First-principles data

formula	system	functional	remark	log10 of the equilibrium fractional coverage by the intact molecule, ignoring reactions (250 °C)
clean amorphous HfO2	tricarbonyl(trimethylenemethane)ruthenium adsorbed on a full inhibitor layer of aniline (bound by aniline → C6H6N* + H*; 1.7 per nm²), less one molecule per cell,, 10 Pa gas pressure, 1.19 nm² cell	transition-state theory on ωB97M-V//r2SCAN+rVV10	not checked against measurements; one patch of a glass that a learned potential made; the reference layer relaxed to a lower form; with estimated vibrations	-3.3
β-phase Si3N4(0001) covered by 6.0 OH and 6.0 NH per nm²	bis(ethylbenzene)molybdenum adsorbed, 10 Pa gas pressure, 1.50 nm² cell	transition-state theory on ωB97M-V//r2SCAN+rVV10	not checked against measurements; the slab has a lower form	-5.3